Simulation summary

## SnSb3 (space group Im-3m, #229)
r2SCAN+rVV10 results
formation energy per atom: 0.01 eV per atom

## Dy5AuTl4 (space group P4/mmm, #123)
r²SCAN results
formation energy per atom: -0.56 eV per atom

## Hf3Rh (space group I-42m, #121)
r²SCAN results
formation energy per atom: -0.44 eV per atom

## Sc7V9O24 (space group P1, #1)
r2SCAN+U results
formation energy per atom: -3.13 eV per atom

## MgCdZn2Te4 (space group I-4)
HSE results
formation energy per atom: -0.71 eV per atom

## Sr3P4 (space group Fdd2, #43)
r²SCAN results
formation energy per atom: -1.15 eV per atom

## MnNi6Ge (space group Fm-3m, #225)
r²SCAN results
formation energy per atom: -0.20 eV per atom

## ordered GeTe0.5Se0.5 (space group Pm, #6)
HSEsol results
formation energy per atom: -0.10 eV per atom